{"compound": "Fr3HBrCl", "space_group": "C2/m", "method": "DFT-HSE06", "energy relative to the composition-weighted average of Fr3HCl2 and Fr3HBr2 in their P-3m1 forms [meV atom⁻¹]": 2.662}
{"compound": "monoclinic Fr6H2Br3Cl", "space_group": "Cm", "method": "PBE0+SOC", "energy relative to the composition-weighted average of Fr3HCl2 and Fr3HBr2 in their P-3m1 forms [meV atom⁻¹]": 1.209}